{"compound": "Ba2GaSn6 intermetallic", "space_group": "Fm-3m", "system": "Al-for-Ga substitution (AlGa), substituted fraction x = 1/4", "method": "DFT-PBEsol", "energy of substitution [eV]": 0.18}
{"compound": "Ag2Bi2O2SSe", "space_group": "P4mm", "system": "Sb substituting for Bi (site 2 of 2), 1 in 8", "method": "rVV10", "energy of substitution [eV]": 0.27}
{"compound": "pyrite-type GeN2", "space_group": "Pa-3", "system": "C substituting for Ge, 1 in 16", "method": "r²SCAN+D3(BJ)", "energy of substitution [eV]": 5.88}
{"compound": "Ge5SeSn3Te7", "space_group": "P1", "system": "Al-for-Ge substitution (AlGe) (site 5 of 5), substituted fraction x = 1/10", "method": "revTPSS", "remark": "doubtful: it includes the strain energy of another functional's geometry", "energy of substitution [eV]": 0.00}
{"compound": "RbKAuSb (rubidium potassium gold antimonide)", "space_group": "P21/m", "system": "Ba-for-Rb substitution (BaRb), substituted fraction x = 1/8", "method": "MACE-MPA-0 (machine-learned potential)", "energy of substitution [eV]": -0.54}
{"compound": "Ga2S3 (gallium sulfide)", "space_group": "I41md", "system": "Zn-for-Ga substitution (ZnGa), substituted fraction x = 1/16", "method": "PET-OMat-S (machine-learned potential)", "energy of substitution [eV]": 0.74}
{"compound": "Ca3MgO4", "space_group": "Pmmm", "system": "Zn substituting for Mg, 1 in 4", "method": "DFT-PBEsol", "energy of substitution [eV]": 2.57}
{"compound": "Sn2SiGe3", "space_group": "P1", "system": "Bi substituting for Ge (site 3 of 6), 1 in 12", "method": "SevenNet-0 (machine-learned potential)", "energy of substitution [eV]": 0.64}